{"compound": "NiSi2", "space_group": "Fm-3m", "system": "Re on Ni's site", "method": "RPBE on r²SCAN geometries", "remark": "not checked against measurements", "solution energy of Re relative to bulk Re and bulk Ni [eV]": 0.70}
{"compound": "alpha-MoB", "method": "PBEsol + Boltzmann transport", "remark": "the same calculation in r2SCAN missed its lab check", "ρ_a(373 K), phonon-limited [μΩ·cm]": 16.0, "ρ_c(373 K), phonon-limited [μΩ·cm]": 21.3, "direction-averaged phonon-limited resistivity at 373 K [μΩ·cm]": 17.5}